First-principles data

formula & space group & system & functional & remark & electron effective mass m* [mₑ] \\
\hline
ordered IrBiTe$_{0.25}$S$_{0.75}$ & R3, No. 146 & - & DFT (r2SCAN) & - & 0.44 \\
Ag$_{4}$CuAuTa$_{2}$Te$_{8}$ & I-4m2, No. 119 & - & DFT (r2SCAN) & doubtful & 0.98 \\
Cs$_{2}$CuRhF$_{6}$ & Fm-3m, No. 225 & - & DFT (PBEsol) & - & 1.20 \\
C$_{16}$H$_{10}$ZnN$_{4}$O$_{2}$ & P-1, No. 2 & at 4 gigapascals & rVV10 & doubtful & 4.33 \\
C$_{12}$H$_{30}$I$_{4}$N$_{2}$ & C2/m, No. 12 & at 1.5 gigapascals & HLE17 & doubtful & 3.36 \\
Ge$_{2}$H$_{6}$O$_{2}$Te & Cmcm, No. 63 & - & HSE06+D3 & - & 0.51 \\
BaAgPSe$_{4}$ & I-4, No. 82 & - & mBJ & - & 3.02 \\
GeTiO3 & Amm2 & - & MS2 & - & 1.06 \\
ordered Mg$_{0.25}$Zn$_{0.75}$S$_{0.25}$Te$_{0.75}$ & Amm2, No. 38 & +1% uniaxial strain parallel to [100] & BLYP & doubtful: the differences between the cells may be largely numerical noise or rounding & 0.11 \\
strontium orthovanadate & R-3m, No. 166 & - & DFT (r2SCAN) & - & 2.21 \\
wadsleyite (Mg2SiO4) & Imma & +2.4% biaxial strain in the (001) plane & DFT (PBEsol) & - & 0.38 \\
Cd$_{5}$MgSSe$_{5}$ & P3m1, No. 156 & - & HLE17 & - & 0.17 \\
MgZnO2 & I-42d & -0.75% biaxial strain in the (001) plane & LAK & - & 0.31 \\
ZnAc$_{2}$O$_{4}$ & I4/mmm, No. 139 & - & DFT (PBEsol) & - & 0.48 \\
C$_{4}$Cl$_{3}$CoO$_{4}$Ge & R3, No. 146 & at 0.5 gigapascals & HSE06+D3(BJ) & - & 2.18 \\
γ-magnesium hydride & - & -1.6% uniaxial strain parallel to [010] & hybrid DFT (HSE06) & - & 0.51 \\
Cs$_{3}$K$_{2}$AgSb$_{2}$ & R-3m, No. 166 & (10-10) biaxial strain, ε = -3.6% & DFT (r2SCAN) & - & 0.65 \\
ordered Ge$_{0.125}$Si$_{0.875}$ & Cm, No. 8 & (010) biaxial strain, ε = +1.6% & GFN1-xTB (tight binding) & doubtful & 0.34 \\
Mg$_{3}$S$_{2}$Se & P-4m2, No. 115 & - & DFT (PBEsol) & - & 0.23 \\
boron nitride & Fmm2, No. 42 & +1.5% shear deformation between [100] and [010] & rev-vdW-DF2 & - & 0.47 \\
Rb$_{2}$TaSBr$_{5}$ & I4mm, No. 107 & - & DFT (r2SCAN) & doubtful & 1.34 \\
Rb$_{2}$SBr$_{4}$ & I4/mmm, No. 139 & - & DFT (r2SCAN) & - & 0.72 \\
AlBN$_{2}$ & Pmm2, No. 25 & - & rev-vdW-DF2 & - & 0.48 \\
ordered CdSe$_{0.2}$Te$_{0.8}$ & I-4, No. 82 & - & WC & - & 0.05 \\